Calculated properties

Within PET-OMat-S (machine-learned potential), Ag5Zn2 [P-1] is found to have a lowest zone-centre optic mode frequency (negative when imaginary) of 67.89 cm^-1.
Co2Sc3Zn [P4/mmm] was studied in PET-OMat-S (machine-learned potential) (remark: not the ground state), where its lowest zone-centre optic mode frequency (negative when imaginary) equals 95.06 cm^-1.
Within SevenNet-l3i5+D3(BJ) (machine-learned potential), In3O6Sb [P21/m] is found to have a lowest zone-centre optic mode frequency (negative when imaginary) of -99.65 cm^-1.
Within MACE-MPA-0 (machine-learned potential), Br3Cl4Cs4Ge2I [Amm2] is found to have a lowest zone-centre optic mode frequency (negative when imaginary) of -132.3 cm^-1.